Simulation summary

r2SCAN+rVV10 with HSE06 band edges run on CdS(10-10) [P63mc] grown on SrNb2O6(101) [P21/c] finished: valence band offset of the film with respect to the substrate = 1.90 eV, conduction band offset of the film with respect to the substrate = -0.42 eV
r2SCAN+rVV10 run on R-3 SbI3(10-11) on I4/mmm CaO2(001) finished: ideal work of separation = 0.20 J/m2, minimum interfacial distance = 3.02 Å, potential step due to the interface dipole = 0.08 eV
r2SCAN+rVV10 with HSE06 band edges run on SnS2 on PtSSe (remark: this method failed a lab check: barrier for holes) finished: valence band offset of the bottom layer with respect to the top layer = 1.385 eV
r2SCAN+rVV10 run on P63/mmc AlTi4N3(0001) on P-3m1 Ba5Ta4O15(0001) (remark: this method failed a lab check: work of separation) finished: ideal work of separation = 1.60 J/m2
r2SCAN+rVV10 with HSE06 band edges run on Fm-3m Au(100) on I-4 ZnAl2Te4(100) (remark: this method failed a lab check: a barrier's change between two metals on one substrate) finished: n-type barrier height = 1.20 eV, p-type barrier height = 0.99 eV
r2SCAN+rVV10 run on P63/mmc AgAlO2(11-20) on P63mc AlN(10-10) finished: ideal work of separation = 2.45 J/m2, minimum interfacial distance = 1.83 Å, potential step due to the interface dipole = -0.68 eV
r2SCAN with HSE06 band edges run on TaNi2Ga on 6H-SiC(000-1) (remark: this method failed its lab check) finished: n-type barrier height = 1.01 eV, p-type barrier height = 1.90 eV
r2SCAN+rVV10 run on Im-3m Ta(111) on P63/mmc MoTe2(0001) (remark: this method failed a lab check: work of separation) finished: ideal work of separation = 1.38 J/m2
r2SCAN+rVV10 run on Os(0001) on Si-terminated La2SiO5(010) (remark: this method failed a lab check: a work of adhesion's change between two substrates) finished: ideal work of separation = 1.14 J/m2, work of adhesion Wad (at most 2γ_metal) = 1.14 J/m2, wetting angle = 134 °
DFT (r2SCAN) run on PdSi deposited on InAs(110) finished: interfacial energy per unit area (γ_int) = 0.68 J/m2
r2SCAN+rVV10 run on GeTe(100) [Fm-3m] on BN(0001) [P63/mmc] finished: ideal work of separation = 0.34 J/m2, minimum interfacial distance = 3.62 Å, potential step due to the interface dipole = 0.28 eV
r2SCAN with HSE06 band edges run on Ir3V/ZrO2 gate stack (remark: a learned potential made the glass; doubtful) finished: p-type barrier height = 3.356 eV